| Crystal | Symmetry | Functional | Result |
|---|---|---|---|
| LiCoMoCl6 | Pnn2 | r2SCAN+rVV10 | crystallographic density Dx 3.24 g cm⁻³; formation energy ΔEcp relative to the most competing phases 41 meV/atom; atomisation energy per atom 3.63 eV atom⁻¹ |
| tetragonal Br2Co3S2 | P-4m2 | r2SCAN+rVV10 | computed energy band gap 1.06 eV |
| rhombohedral MnO6Pb2Si | R3 | r2SCAN+U | computed energy band gap 2.36 eV |
| tetragonal Li3Na3OS2 | I-4m2 | r2SCANh | total magnetic moment per atom 0.00 μB/atom |